First-principles data

Compound, Symmetry, System, experiment, Functional, Remark, Static ε_r
HfSnO4, No. 15, (100) plane strained biaxially by +0.75%, -, PBEsol, -, 22.9
MgSe, No. 156, -, -, PBEsol, -, 7.3
chalcopyrite MgSiAs2, -, pressurized to 0.5 GPa, -, PBEsol, doubtful, 12.4
ordered BaSe0.25Te0.75, No. 47, "(001) in-plane biaxial strain of -2.4%, no out-of-plane cell relaxation", -, PBEsol, -, 13.0
ordered Sr0.5Ca0.5Cl2, No. 129, 2/2 superlattice, -, PBEsol, -, 9.2
ordered Mg0.5Zn0.5O, No. 26, -, -, r2SCAN, -, 7.0
LiRhSe2, R3m, -, -, PBEsol, doubtful, 15.3
CsRbSn2O3, No. 166, -, -, PBEsol, doubtful, 10.6
Ba2Lu2O5, P4/mmm, at 8 GPa, -, PBEsol, -, 45.2
ordered BaSe2.5S0.5, No. 5, -, -, r2SCAN, doubtful, 10.5
BaCa8As6, No. 148, -, -, PBEsol, -, 16.4
Cs2HSeI, P21/m, -, -, PBEsol, -, 6.2
SbAlO3, No. 160, -, -, r2SCAN, -, 15.8
InGaAl3As5, No. 44, with the lattice vectors of InGaAl3P5, -, PBEsol, doubtful, 12.0
spinel CdIn2O4, Fd-3m, -, -, r2SCAN+D3(BJ), -, 10.1
wurtzite GaN, No. 186, (11-20) plane strained biaxially by +1%, "unstrained GaN (wurtzite, P63mc): static permittivity 8.9 (298 K)", r2SCAN, -, 10.1
CsAg2RhCl6, R-3, -, -, PBEsol, -, 6.4
MgTiRhAl, F-43m, -, -, PBEsol, -, 42.1
SrGaAlTe4, No. 125, -, -, r2SCAN+D3(BJ)-ATM, doubtful, 11.1
CsRbCa2Bi2, No. 99, -, -, PBEsol, doubtful, 12.1
CsGeSeS2, P1, -, -, PBEsol, -, 10.2
SrB2PtO6, No. 148, -, -, PBEsol, -, 8.7
Ba2MgF6, I4/mmm, -0.75% biaxial strain in the (001) plane, -, PBEsol, -, 15.3
BaPbBO3Br, No. 143, (0001) plane strained biaxially by -1.2%, -, r2SCAN, -, 9.0
B4N3P, Cm, -, -, PBEsol, doubtful, 9.0
Ba6Se3Te2S, No. 12, -, -, PBEsol, -, 15.2
Pb3S2Cl2, No. 12, -, -, r2SCAN, -, 42.1
RbK2Ag3Sb2, No. 166, -, -, PBEsol, doubtful, 13.4
BaSnF4, Amm2, on the lattice of BaGeF4, -, PBEsol, -, 10.7
SrPbF6, No. 148, "[1-100], [11-20] shear strain component = +6.75%", -, r2SCAN, "doubtful: the cells may differ in a second way, such as a distortion that only some of them made, so their differences needn't come from the stated change", 5.0
K2PbSeTe, No. 11, -, -, r2SCAN, -, 9.2
Al2Si2S3O3, P1, -, -, r2SCAN, -, 10.1